r2SCAN on HSE06 geometries predicts that the Fe_Ga–Be_i complex in GaN (charge +1, spin 2, about Cs symmetry, nucleus: Ga with 4 N at 1.92 to 1.96 Å, 3.23 Å from the atom with the most spin) has a nuclear quadrupole coupling constant (NQCC) of gallium-69 of 4.75 MHz and a Voronoi atomic spin population ρ of 0.010 electrons.